{"formula": "CrNi3", "sg": "Pmmm", "case": "+1.5% biaxial strain in the (001) plane", "xc": "TASK", "magnetic moment [μB per atom]": 0.90}
{"formula": "orthorhombic Fe2Tl2As", "sg": "Fmm2", "xc": "PBE", "magnetic moment [μB per atom]": 0.00}